We ran PBEsol at r2SCAN's lattice on the (F_O + H_i) complex in alpha-alumina (space group R-3c) (charge 0, C1 symmetry, local vibrational mode: the 2nd highest of 3) and found that its ω_harm (80-site cell, 1 k-point) is 1306 1/cm. We ran GGA-PBEsol on Ir3ScSi7 (space group R-3c) (at the r2SCAN equilibrium geometry) (remark: its Fermi surface is small, so slight doping could change this greatly) and found that its Sharvin conductance per unit area through the (0001) plane is 0.0276 ×10¹⁵ S/m², its Sharvin conductance per unit area through the (10-10) plane is 0.0374 ×10¹⁵ S/m², its Sharvin conductance per unit area through the (11-20) plane is 0.0371 ×10¹⁵ S/m² and its Sharvin conductance per unit area through the (10-11) plane is 0.0381 ×10¹⁵ S/m². When the gas-phase protolysis Ir(acac)(CO)2 + HCl → IrCl(CO)2 + Hacac (Hacac: acetylacetone (enol), acac: acetylacetonate) is calculated with ωB97X-D3(BJ), the entropy of activation at 298 K and 1 bar (singlet pathway, from separated reactants) is -138.0 J/(mol K) and the change in zero-point energy on going from the free reactants to the singlet transition state is -1.2 kJ/mol. We ran ωB97M(2)//PBE0-D3(BJ) on the gas-phase reaction Zr(OiPr)4 → Zr(OH)(OiPr)3 + propene (remark: not checked against measurements; a structure keeps a stray imaginary mode) and found that its molar enthalpy of reaction, Δ_rH_m, at 298 K is 71.8 kJ/mol. We ran a mean-field microkinetic model on optB88-vdW//rev-vdW-DF2 (worse than guessing on published processes) on thermal ALD Rh on Rh(111), pulse sequence RhH(CO)4 → NH3 → H2 (doses: 10 Pa for 2 s then 100 Pa for 10 s then 100 Pa for 10 s, with 5 s purges) (remark: this model missed its lab check; the model has no sink for the precursor's carbon, so any that stays limits growth; no sign that the precursor is stable) and found that its top of the ALD temperature window over a 50 to 400 °C sweep is 50 °C. When conversion of the ring species cyclo[CCH2CH2CHCCHCH2CH]* to cyclo[CCCH2CH2CCHCH2CH]* with release of H* onto Ir(111) is calculated with r2SCAN+rVV10//rev-vdW-DF2 (remark: the same calculation in rev-vdW-DF2 missed its lab check), the activation energy from the adsorbed reactant is 0.21 eV. We ran B2GP-PLYP-D3(BJ)//ωB97X-D3(BJ) on the gas-phase ion-pair formation e⁻ + (SiMe2OMe)2O → CH3OSi(CH3)OSi(CH3)2OCH3⁺ (rearranged) + CH3⁻ + e⁻ (parent molecule: 1,3-dimethoxytetramethyldisiloxane) (remark: not checked against measurements) and found that its thermodynamic threshold (T = 0 K) is 8.75 eV. When the second transition state in the aqueous oxidation of the Si-Si bond of SiH2(SiH3)-SiH3 (a cluster model of silicon) by ClO⁻ (3 further explicit waters, etchant at 1 mol/L, multistep oxidation; at this point: Si-O forms, Si-Si breaks and O-Cl breaks) is calculated with ωB97M-V/SMD//B3LYP-D4, the Wiberg bond order between the central Si and the leaving Si is 0.82, the intrinsic atomic orbital (IAO) charge on the Si center is 0.52 e and the IAO partial charge of the leaving silicon atom is 0.32 e. When the W solute atom at the (110) surface of molybdenum (space group Im-3m) (unreconstructed vicinal (5 4 -1) surface, steps along [1-11], terrace width 11.5 Å, one W per 8.1 Å of step length, W adatom at a terrace site) is calculated with r2SCAN+rVV10 on rescaled PBEsol geometries, the W site moment, m(W) is 0.0 Bohr magnetons. We ran HISS on a V_N center in beta-silicon nitride (space group P63/m) (3-fold Si-coordinated N site, mean distance 1.73 Å, total magnetic moment 1 μB for q = +2 and 0 μB for q = +1) (remark: one charge is never the lowest (negative U); such barriers missed their lab check, and real ones can be far lower) and found that its classical barrier for hole capture at charge state +1 (configuration-coordinate diagram) is 0.14 eV and its activation barrier for capture of a hole at charge +1, Marcus model is 0.14 eV. We ran GGA-PBEsol on wurtzite GaN co-doped with Ca (16.7% of cation sites) and Hf (16.7% of cation sites) ((0001) film, -2% epitaxial strain, one Ga32Ca8Hf8N48 SQS supercell, single-domain state) (remark: the same calculation in r2SCAN+rVV10 missed its lab check) and found that its d33,f along the film normal is 3.34 pm/V. We ran r²SCAN on a Zn atom (bonded to 3 O; to 4 O without the defect; 2.97 Å from the defect) at an O vacancy holding one H (charge -1; as H on metal; the missing O was bonded to 1 In, 1 Ga and 1 Zn; nearest metals Zn at 1.8 Å, In at 2.4 Å, Ga at 2.8 Å, In at 2.9 Å and Zn at 3.0 Å) in low-density amorphous InGaZnO4 (5.53 g/cm³) (remark: such values missed their lab check; a learned potential made the glass; metals trap two of the electrons, and in HSE06 such forms are almost never as stable as charge +1; includes a lasting rearrangement of the glass) and found that its electric quadrupole interaction constant C_Q(⁶⁷Zn) is -10.6 MHz and its EFG tensor asymmetry is 0.56. When the reaction Si-H* + RuCp2 → Si-Ru(C5H5)* + CpH (RuCp2 = bis(cyclopentadienyl)ruthenium) on 4H-SiC(0001), with one H on each top Si atom (0.98 nm² cell) is calculated with r2SCAN+rVV10 (remark: not checked against measurements; on the hexagonally stacked one of this polytype's two terraces; the gaseous product is hardly bound there), the reaction energy to the adsorbed products, relative to the separated reactants is 2.24 eV. We ran r²SCAN on an Al_Si center in tetragonal molybdenum disilicide (remark: not checked against measurements) and found that its Ω_rel is 1.9 Å³, its slope of the defect formation energy versus biaxial strain in the (001) plane (tensile positive) is 19 meV/% and its strain derivative of the defect formation energy under uniaxial tension along [100] is 7 meV/%. When an O atom (in Cl2HHfO; bonded to H and Hf; accepting an H bond from O) of the adsorbed product of the step O-HfCl3* + H2O → O-HfCl2(OH)* + HCl (earlier: HfCl4 binds at O-H and loses Cl as HCl) on α-cristobalite SiO2(101) with 4.9 Q³ silanols/nm² (adsorbed at an areal density of 0.61/nm²) is calculated with HSE06 ΔSCF on r2SCAN+rVV10 geometries (remark: its lab check passed, but had no case like this; the product may have lower forms), the O 1s binding energy (referenced to the vacuum level of the adsorbate-free surface, calibrated to one measured line) is 538.04 eV and the O 1s BE shift from the substrate signal is 0.09 eV. We ran r²SCAN on Ni replacing Al at the coincidence interface of NiAl(110) with O-terminated α-quartz SiO2(0001) (1 antisite/1.74 nm², 15:8 surface-cell match, twist angle 30°, strain in SiO2 of 2.9% and 0.8%) (remark: not checked against measurements; an idealized interface, with no sites tried inside the SiO2; the partner has distorted; the conductor would break within itself first; the fracture surfaces are metastable; the bare oxygen-rich face may have a lower form) and found that its antisite segregation energy to the free NiAl fracture surface relative to a substitutional site in bulk NiAl (negative if bound) is -0.74 eV. We ran LAK on interstitial N in a stack of amorphous Al2O3 between TaN(001) electrodes with 4.8 more O per nm² (in the electrode's outer plane at interface 1, 8.0×10¹³ per cm²) (remark: one site in one model; another form of the defect shifts it differently; only its sign was checked against measurements) and found that its change in electron barrier height, ΔΦ_B,n (positive = higher EWF) is 0.18 eV. When Heusler Au2InZr (at the r2SCAN equilibrium geometry) is calculated with LAK, the ⟨v_F⟩ is 8.44 ×10⁵ m/s. When the extrinsic stacking fault (ESF) on (0001) in indium nitride (space group P63mc) is calculated with r²SCAN, the normal displacement across the fault (positive for expansion) is 0.058 Å and the electron potential energy discontinuity at the fault, positive if higher on the cation-face side is -0.281 eV. We ran r2SCAN+rVV10 on the reaction O(surface) + H2S(g) → S(surface) + H2O(g) on rearranged form of bare monoclinic HfO2(001), after replacing 8.5 O per nm² by S (1.05 nm² slab cell) (remark: not checked against measurements; a rebuilt layer, which a real surface needn't reach) and found that its avg. reaction energy, zero to current coverage is 0.22 eV and its mean energy change of the reaction on going from 5.7 nm⁻² to this coverage is 0.81 eV. When Ge–Ge bond oxidation in Ge(GeH3)(OH)2-GeH3 (a germanium cluster model) by Cl2 in aqueous solution (single-step oxidation in 1 M etchant, 3 extra water molecules treated explicitly) is calculated with ωB97M-V/C-PCM//B3LYP-D4 (remark: this method missed its lab check; the change with temperature is unreliable; ωB97M-V's barriers for Ge and SiGe are far above those from measured etch rates), the base-10 logarithm of the per-bond Eyring rate in s⁻¹ at 80 °C and an etchant concentration of 1 mol L⁻¹ is -2.8. When CH3F adspecies on the Al termination of CuAl2(001) (theta phase) is calculated with detailed balance with unit sticking on rev-vdW-DF2 (remark: this method missed its lab check on binding energies), the log10 k_des (s⁻¹) at 200 °C is 12.3, the log10 k_des (s⁻¹) at 300 °C is 12.6 and the log10 k_des (s⁻¹) at 400 °C is 12.7. We ran r2SCAN+rVV10 on rescaled r2SCAN geometries on H at a vacancy trap on the Al sublattice of nickel monoaluminide (space group Pm-3m) (H surrounded by 2 Ni and 2 Al, one Ni transferred from the Ni to the Al sublattice, including the cost of creating the vacancy, relative to H in gas-phase H2 and pure elemental Al) (remark: not checked against measurements) and found that its solution energy without ZPE correction is 2.36 eV and its zero-point-corrected dissolution energy (zero-point term from r²SCAN) is 2.43 eV. When a single Mg adatom on the Ru(0001) surface is calculated with r2SCAN+rVV10 (remark: this method missed its lab check on metal adatoms), the adatom binding energy relative to the free atom (negative = bound) is -2.703 eV.